crystal & symmetry & system & functional & result \\
\hline
rhombohedral Zr₂Ru₃Sb₂ & R3m & - & DFT (r2SCAN) & isochoric specific heat capacity (298 K) 0.225 kJ/(kg K) \\
monoclinic BiMnS₂Br & C2/m & - & hybrid DFT (HSE06) & high-frequency dielectric constant 7.26; n 2.69; birefringence Δn 0.395; reflectivity below the band gap 0.210; electronic polarizability volume 19.2 Å³ per formula unit \\
monoclinic Bi₃Se₄Br & C2/m & 300 K & r2SCAN+rVV10 & upper cut-off frequency enclosing 50% of the integrated spectral thermal conductivity κ(ω) for 100 nm grains 30 cm^-1; upper cut-off frequency enclosing 90% of the integrated spectral thermal conductivity κ(ω) for 100 nm grains 83 cm^-1 \\
LaCoC2 & Cc & - & HSE06+SOC & σ/τ in the direction of maximum conductivity at zero doping and T = 300 K 0.023 ×10¹⁸ per Ω m s; σ/τ in the direction of maximum conductivity at zero doping and T = 600 K 1.1 ×10¹⁸ per Ω m s; σ/τ in the direction of maximum conductivity at zero doping and T = 900 K 4.3 ×10¹⁸ per Ω m s; electrical conductivity divided by relaxation time (undoped, second-best conducting axis, 300 K) 0.012 ×10¹⁸ per Ω m s; electrical conductivity divided by relaxation time (undoped, second-best conducting axis, 600 K) 0.66 ×10¹⁸ per Ω m s; electrical conductivity divided by relaxation time (undoped, second-best conducting axis, 900 K) 3.1 ×10¹⁸ per Ω m s \\